| crystal | symmetry | case | functional | remark | result |
|---|---|---|---|---|---|
| Tl3HgCdTa3O14 | C2/c, no. 15 | - | DD-RSH-CAM with spin-orbit coupling | - | computed excess of the smallest direct bandgap over the fundamental bandgap at the DD-RSH-CAM level 0.00 eV |
| NaGdAg8Cd2Sn4Se8S8 | C2, no. 5 | (101) surface | r²SCAN+rVV10 | - | E_surf 0.59 J m-2 |
| TiWFe4Al2 | I4_1/amd, no. 141 | (102) surface, no spin | r2SCAN | - | WF 4.70 eV |
| BaZn7Pd8F48 | R-3, no. 148 | - | r²SCAN0 | - | computed band gap Eg 4.99 eV |
| K3WS4 | Pnma, no. 62 | (111) surface | r2SCAN | - | E_surf 0.24 J m-2 |
| Ni5Zn3GaAs | Cm | - | r²SCAN+rVV10 | - | net spin moment 0.00 μB per atom |
| Tl5Bi3O | I4/mcm, no. 140 | (110) surface | r²SCAN+rVV10 | - | E_surf 0.32 J m-2 |
| K9BaO(CN2)4F | P2, no. 3 | (010) surface | r2SCAN | - | E_surf 0.25 J m-2 |
| Mn4GaB4 | Immm, no. 71 | - | r2SCAN | - | net spin moment 1.12 μB per atom |
| Ba3Nb8HO13 | Cmmm | double counting: following, kelvin: 600 | r²SCAN+DMFT at 600 K | - | DMFT magnetic-ion character of the band-edge states (lesser of the two edge values, 0 if there is no gap or a broad band defines it) 0.00 % |
| Pd2IrSbTe2 | Pnma, no. 62 | (001) surface | RPBE | on the first side of (001), nearest to Ir | activation barrier Ea for dissociating gaseous H2 on the surface, calculated with the RPBE functional 0.29 eV; H2 dissociation TS energy (RPBE) 0.29 eV |
| Li3TaTe4 | P-43m, no. 215 | - | r²SCAN+rVV10 | - | formation energy -0.74 eV atom⁻¹ |
| Al4GeO8 | C2/m, no. 12 | - | HSE06 | - | computed band gap Eg 5.95 eV |
| KNaLiBiO4 | P2/c, no. 13 | - | r²SCAN+rVV10 | - | net spin moment 0.00 μB per atom |
| BaSnO2 | P2_1/c, no. 14 | indium replacing tin (InSn) | r²SCAN, against HSE06's band edges | - | energy separation between the deepest defect level and the nearest band edge 0.92 eV; acceptor charge transition level referenced to the VBM 0.92 eV; defect capture barrier Eb (classical) 0.17 eV; E_peak of the acceptor emission 0.67 eV |
| Ba3TiS5 | I4/mcm, no. 140 | element: Ti | r²SCAN+U+V (U and V by linear response) | - | fundamental gap from Hubbard-corrected r2SCAN (r2SCAN+U+V) 1.93 eV |
| K2Ti2O3Se2 | C2/m, no. 12 | - | HSE06 | - | net spin moment 0.00 μB per atom |
| H2SiCO | P-62m, no. 189 | - | r²SCAN+rVV10 | - | incompressibility 26 GPa |
| PtGa | Pnma, no. 62 | (011) surface | r2SCAN | - | WF 4.36 eV |
| Ca4Rh3Cu3Ga2 | R-3m, no. 166 | - | r2SCAN | - | net spin moment 0.00 μB per atom |
| CsScThBTe2 | P3m1, no. 156 | - | r2SCAN | - | cell volume per atom 30.9 Å³ per atom |
| FeB2 (iron diboride) | P2_1/m, no. 11 | - | r2SCAN | - | mass density 6.07 g cm⁻³; E_coh per atom 5.80 eV atom⁻¹; DOS at EF 0.087 per eV per atom |
| Zn16Ge15BiSb31Te | P1 | - | HSEsol | - | cell volume per atom 28.2 Å³ per atom |
| Fe5GeSi2 | Cmcm, no. 63 | (001) surface | r2SCAN | - | WF 4.07 eV |